Crystal, System, Theory, Remark, ΔE_TS relative to the clean surface (gas-phase reference for both) [eV]
H₂* → 2 H* on Si-terminated TaSi₂(101̄2) at 5.2 Cl nm⁻² precoverage, 1.53 nm² cell, RPBE//rev-vdW-DF2, the clean surface's value is doubtful; it binds differently on the clean surface, -0.48
SiH₃N(CH₃)₂* dissociation into SiH₂N(CH₃)₂* and H* on the Si-terminated (112) surface of tetragonal MoSi₂ with 8.1 preadsorbed Cl atoms per nm², 1.24 nm² cell, optB88-vdW//rev-vdW-DF2, the same calculation in rev-vdW-DF2 missed its lab check on clean surfaces' barriers; the layer has a lower arrangement that the search missed; the saddle has no imaginary mode on a rigid slab; the surface itself rearranges; may include a further rebuilding of the surface; it binds differently on the clean surface, 1.62